Formula  Space group  Theory  Remark  Total magnetic moment per atom [μB/atom]
Li2PrZnSb2  P3m1, No. 156  r2SCAN+rVV10  4f moments left out  0.00
ReBeB  Pnma, No. 62  r2SCAN meta-GGA  -  0.00
SrF2  P42/mnm, No. 136  r2SCAN meta-GGA  -  0.00
LaZnSi  I41md, No. 109  DFT (PBE)  -  0.00
Rb2TiTe3  Cmcm  DFT (PBE)  -  0.00
ZrFe4Co8  I4/mmm, No. 139  r2SCAN meta-GGA  -  1.84
BeMnTiO4  Imma, No. 74  r2SCAN+U  -  0.00
LiCaF3  C2221, No. 20  r2SCAN0  -  0.00
Sr3CaMn2FeO10  I4mm, No. 107  r2SCAN meta-GGA  the magnetic order is undecided  0.14
CePt  Cmcm, No. 63  DFT (PBE)  -  0.29
KV2H5  C2/m, No. 12  r2SCAN meta-GGA  -  0.00
BaIn2Ge6  P2/m  r2SCAN meta-GGA  -  0.00
TmHCl2  P63/mmc, No. 194  optB86b-vdW  4f moments left out  0.00
GaNbMoO7  R3, No. 146  r2SCAN meta-GGA  -  0.00
V3Cr3BP2  P-62m  r2SCAN meta-GGA  -  0.01
RhPtBi3Sb  C2/m, No. 12  r2SCAN meta-GGA  -  0.00